First-principles data

K2MnCl4Br2 (I4/mmm), -1.2% biaxial strain in the (001) plane by HSE06 -> theoretical bandgap 1.4 eV
monoclinic Pt2TiS2Se4 (C2/m), in the HfPt2S2Se4 lattice by HSE06+D3(BJ) -> theoretical minimum direct band gap 0.756 eV